Computed values

formula & symmetry & case & method & remark & result \\
\hline
AsGa7P6 & No. 44 & uniaxial strain ∥ [100]: -2% & DFT (PBE) & - & hole mass (harmonic mean over directions) 0.205 m_e; energy relative to the unstrained cell 3.691 meV/atom; uniaxial stress, positive in tension -2.686 GPa \\
gamma′-CFe4 & - & FM state & DFT (PBE) & - & lattice constant a 3.765 Å; density 7.323 g/cm³; mean distance to the nearest neighbour 2.039 Å \\
MnNi6Pt & No. 123 & fixed MnFeNi6 cell & DFT (PBEsol) & doubtful & magnetic moment 0.71 μB/atom \\
Co2Ge2Li2O7 & No. 40 & - & DFT (r2SCAN) & - & largest spin moment on one atom 2.620 μB \\
GaN2Y & No. 166 & - & revPBE & - & electron effective mass 0.17 m_e \\
ordered AlSb0.75As0.25 & No. 38 & under biaxial strain of -0.8% in the (001) plane & DFT (PBE) & without LO-TO splitting & highest zone-center phonon 345 cm-1 \\
ordered Na3OBr0.5I0.5 & No. 123 & - & DFT (PBE) & - & electron effective mass 0.29 m_e \\
Ga4InN6Sc & No. 8 & - & DFT (PBEsol) & - & electron effective mass 0.17 m_e \\